Relaxed structures from a DFT study of the reaction Al(C2H5)3* → Al(C2H5)2* + C2H5* on Al-terminated Al3Ti(110) precovered with 2.9 CH3CH(CH3)O per nm²

They can include metastable forms and reference structures, such as a clean host or a free molecule. Learned potentials proposed many of the starting structures, and made any amorphous part.

A slab (Al66C12H28O4Ti18), relaxed in rev-vdW-DF2 with the first 48 atoms held:
128
Lattice="10.842 0 0 -2.7105 12.9145 0 0 0 27.5" pbc="T T F"
Al 1.355 2.152 6
Al 4.066 2.152 6
Al 6.776 2.152 6
Al 9.487 2.152 6
Al -1.355 6.457 6
Al 1.355 6.457 6
Al 4.066 6.457 6
Al 6.776 6.457 6
Al -1.355 10.762 6
Al 1.355 10.762 6
Al 4.066 10.762 6
Al 6.776 10.762 6
Al 0 0 7.355
Ti 2.711 0 7.355
Al 5.421 0 7.355
Ti 8.132 0 7.355
Ti 0 4.305 7.355
Al 2.71 4.305 7.355
Ti 5.421 4.305 7.355
Al 8.132 4.305 7.355
Al 0 8.61 7.355
Ti 2.711 8.61 7.355
Al 5.421 8.61 7.355
Ti 8.131 8.61 7.355
Al 1.355 2.152 8.71
Al 4.066 2.152 8.71
Al 6.776 2.152 8.71
Al 9.487 2.152 8.71
Al -1.355 6.457 8.71
Al 1.355 6.457 8.71
Al 4.066 6.457 8.71
Al 6.776 6.457 8.71
Al -1.355 10.762 8.71
Al 1.355 10.762 8.71
Al 4.066 10.762 8.71
Al 6.776 10.762 8.71
Ti 0 0 10.066
Al 2.711 0 10.066
Ti 5.421 0 10.066
Al 8.132 0 10.066
Al 0 4.305 10.066
Ti 2.71 4.305 10.066
Al 5.421 4.305 10.066
Ti 8.132 4.305 10.066
Ti 0 8.61 10.066
Al 2.711 8.61 10.066
Ti 5.421 8.61 10.066
Al 8.131 8.61 10.066
Al 1.351 2.146 11.403
Al 9.495 2.139 11.409
Al 4.059 2.156 11.423
Al 6.778 2.152 11.422
Al -1.344 6.454 11.418
Al 1.344 6.456 11.416
Al 4.055 6.456 11.417
Al 6.788 6.456 11.416
Al -1.343 10.763 11.41
Al 1.345 10.762 11.42
Al 4.064 10.754 11.425
Al 6.774 10.751 11.412
Ti 2.715 0.03 12.733
Ti 8.123 0.01 12.728
Ti 0 4.289 12.693
Ti 5.419 4.326 12.804
Al 0.003 8.598 12.816
Ti 2.72 8.608 12.752
Al 5.421 8.592 12.848
Ti 8.125 8.622 12.757
Al -0.001 0.004 12.885
Al 5.422 0.016 13.007
Al 2.688 4.326 13.029
Al 8.152 4.324 13.026
Al 9.45 2.137 14.112
Al 1.368 2.151 14.107
Al 4.069 2.159 14.083
Al 6.771 2.151 14.082
Al 4.076 6.491 14.073
Al 6.769 6.492 14.071
Al 9.429 6.546 14.096
Al 1.413 6.553 14.093
Al -1.424 10.692 14.061
Al 1.438 10.694 14.08
Al 4.077 10.747 14.134
Al 6.77 10.767 14.112
O -0.01 10.926 15.286
O 0.002 6.383 15.37
O -0.018 2.017 15.45
O 5.448 10.564 15.485
H 5.569 8.552 16.001
H 0.188 4.426 16.056
H 0.401 0.132 16.205
H 8.813 0.478 16.499
C 0.043 5.431 16.491
C 5.508 9.53 16.521
C 0.052 1.111 16.594
H 8.726 5.187 16.564
H 3.358 9.415 16.705
H 7.66 9.678 16.718
C -0.066 10.933 16.745
H 2.17 5.745 16.809
H -0.685 8.855 16.822
H 0.857 12.891 16.835
H 1.069 9.105 16.975
H -1.071 11.314 17.004
H 1.998 11.535 17.007
H 2.033 1.854 17.089
C 9.514 0.945 17.208
C 9.559 5.472 17.228
C 0.085 9.511 17.257
C 4.237 9.581 17.347
C 0.99 11.891 17.27
C 1.226 5.778 17.378
C 6.762 9.734 17.353
H 9.108 1.924 17.511
C 1.066 1.669 17.58
H 9.361 6.48 17.626
H 1.111 6.784 17.808
H 4.139 10.558 17.847
H 6.738 10.714 17.855
H 0.703 2.618 18.003
H 9.576 0.305 18.102
H 9.576 4.762 18.069
H 4.25 8.792 18.115
H 6.84 8.947 18.12
H 1.306 5.052 18.201
H 1.228 0.96 18.408
H -0.005 9.484 18.355
H 0.927 11.966 18.367
